First-principles data

TlCuBiCl6 in C2, #5 by GAM (remark: doubtful: it includes the strain energy of another functional's geometry) -> ΔHf -0.9 eV atom⁻¹
Ag14InSn in P4/mmm, #123, neutral O interstitial, relative to the pure elements, supercell of 32 atoms by r2SCAN -> E_f -0.3 eV
VNi2Al in P4/mmm, #123 by mTASK -> DOS near EF (about ±0.4 eV) 0.806 states/eV per atom
Mn3Si (trimanganese silicide) in Fm-3m, #225, Lu atom occupying a Mn lattice site (next to 8 Mn), 1/24 substitution by PBEsol (remark: doubtful) -> DOS near EF (about ±0.4 eV) 0.943 states/eV per atom, spin polarization near EF 69.14 %, net spin magnetization integrated over the cell 4.238 μ_B, maximum atom-resolved spin moment 2.416 μ_B